A sheet of WMoSe4 was studied in PET-OMat-S+D3(BJ) (machine-learned potential), where its softest optical mode frequency at q = 0 (negative if unstable) equals 101.7 cm-1.
Within PBE, O3-NaScO2 in No. 166 (uniaxial [0001] strain of +1.2%) is found to have a softest optical mode frequency at q = 0 (negative if unstable) of 152.5 cm-1.
Within PBEsol, cubic perovskite CsHgF3 in Pm-3m (+2.4% biaxial strain in the (001) plane, other dimensions held) is found to have a softest optical mode frequency at q = 0 (negative if unstable) of 47.05 cm-1 and a mean electronic dielectric constant ε∞ of 3.307.
Ga2PAs in No. 156 (biaxially strained by -2% in the (10-10) plane) was studied in GFN1-xTB (tight binding), where its softest optical mode frequency at q = 0 (negative if unstable) equals 54.19 cm-1.
Within PBEsol, luzonite-type In3GaAs4 in No. 215 (remark: doubtful) is found to have a softest optical mode frequency at q = 0 (negative if unstable) of 48.60 cm-1.
Within MACE-MPA-0+D3(BJ) (machine-learned potential), NaBiHf2O6 in No. 99 is found to have a softest optical mode frequency at q = 0 (negative if unstable) of -40.21 cm-1.
Within MACE-MPA-0 (machine-learned potential), Mg2SnSiO6 in R3 (on the lattice of Mg2GeSiO6) is found to have a softest optical mode frequency at q = 0 (negative if unstable) of 205.7 cm-1.
A sheet of CdI2 was studied in MACE-MPA-0 (machine-learned potential), where its softest optical mode frequency at q = 0 (negative if unstable) equals 44.04 cm-1.
spinel CdGa2O4 in No. 227 (biaxially strained by +0.5% in the (001) plane) was studied in PBEsol, where its softest optical mode frequency at q = 0 (negative if unstable) equals 127.8 cm-1, its mean electronic dielectric constant ε∞ equals 4.609 and its mean long-wavelength refractive index equals 2.147.
epsilon-InSe (biaxially strained by -2% in the (0001) plane) was studied in PBE+D3(BJ), where its softest optical mode frequency at q = 0 (negative if unstable) equals 19.14 cm-1.
Within GFN1-xTB (tight binding), RuNi3Si4 in No. 6 is found to have a softest optical mode frequency at q = 0 (negative if unstable) of 82.30 cm-1.
Ca4Bi2O in I4/mmm was studied in PBE, where its softest optical mode frequency at q = 0 (negative if unstable) equals 33.78 cm-1.
HgZnSSe in P3m1 was studied in CHGNet 0.3.0+D3(BJ) (machine-learned potential), where its softest optical mode frequency at q = 0 (negative if unstable) equals 32.05 cm-1.
Within PET-OMAD-S (machine-learned potential), argutite (GeO2) (uniaxial strain ∥ [001]: -3.6%, transverse dimensions constant) is found to have a softest optical mode frequency at q = 0 (negative if unstable) of 99.07 cm-1.
hcp Mg (biaxially strained by -1% in the (0001) plane) was studied in PBE, where its softest optical mode frequency at q = 0 (negative if unstable) equals 148.9 cm-1.
Within SevenNet-0 (machine-learned potential), Ti2TaNbSe8 in No. 12 is found to have a softest optical mode frequency at q = 0 (negative if unstable) of -39.78 cm-1.
InScN2 in No. 122 was studied in PET-OMAD-S (machine-learned potential), where its softest optical mode frequency at q = 0 (negative if unstable) equals 128.9 cm-1.
Within EAM (force field), Mg3Cu5 in No. 21 is found to have a softest optical mode frequency at q = 0 (negative if unstable) of -31.53 cm-1.
Within PBEsol, alpha-cristobalite SiO2 in No. 92 (biaxially strained by -1.5% in the (001) plane) (remark: doubtful) is found to have a softest optical mode frequency at q = 0 (negative if unstable) of 37.43 cm-1.
Cd2Bi in No. 191 was studied in PBE, where its softest optical mode frequency at q = 0 (negative if unstable) equals -38.78 cm-1.
Within PBEsol, NbP in No. 187 (with the lattice vectors of WP) is found to have a softest optical mode frequency at q = 0 (negative if unstable) of 419.3 cm-1.
Al3PAsSb in No. 156 (with the lattice vectors of Ga3PAsSb) was studied in PBE, where its softest optical mode frequency at q = 0 (negative if unstable) equals 55.90 cm-1.
TiSnSe4 in P2/m was studied in PBE+D3(BJ), where its softest optical mode frequency at q = 0 (negative if unstable) equals 49.08 cm-1.
Within SevenNet-0 (machine-learned potential), InTe in Fm-3m (+1% biaxial strain in the (001) plane, other dimensions held) is found to have a softest optical mode frequency at q = 0 (negative if unstable) of 36.77 cm-1.
Within CHGNet 0.3.0 (machine-learned potential), alpha′-Ag3In in No. 221 (P = 10 GPa) is found to have a softest optical mode frequency at q = 0 (negative if unstable) of 103.7 cm-1.
Within PET-OMat-S (machine-learned potential), Al2PAs in No. 160 is found to have a softest optical mode frequency at q = 0 (negative if unstable) of 86.51 cm-1.
Within SevenNet-l3i5 (machine-learned potential), PbAl2SnO6 in No. 164 is found to have a softest optical mode frequency at q = 0 (negative if unstable) of 49.09 cm-1.
cubic ScN (biaxially strained by -1.5% in the (001) plane) was studied in PET-OMat-S (machine-learned potential), where its softest optical mode frequency at q = 0 (negative if unstable) equals 237.1 cm-1.
MgHgS2 in No. 160 (uniaxial [11-20] strain of -1.6%) was studied in PET-MAD-S 1.6 (machine-learned potential), where its softest optical mode frequency at q = 0 (negative if unstable) equals 45.49 cm-1.
Within r2SCAN+D3(BJ), ZnSe in No. 129 (biaxially strained by +1.5% in the (001) plane) is found to have a softest optical mode frequency at q = 0 (negative if unstable) of 83.50 cm-1.
Within MACE-MPA-0+D3(BJ) (machine-learned potential), AgAsBr4 in No. 12 is found to have a softest optical mode frequency at q = 0 (negative if unstable) of -65.58 cm-1.
SiGe in No. 164 (uniaxial [0001] strain of -1.5%) was studied in Tersoff (force field), where its softest optical mode frequency at q = 0 (negative if unstable) equals 82.80 cm-1.